Computed values

DFT-HSE06 gives the C_N–Zr_Al pair in w-AlN (charge +1, spin 1/2, about C3v symmetry, nucleus: Zr with 3 N at 2.04 Å and 1 C at 2.10 Å, part of the defect, 2.1 Å from the atom with the most spin) a f-electron spin density integrated over the atomic PAW sphere of 0.002 electrons.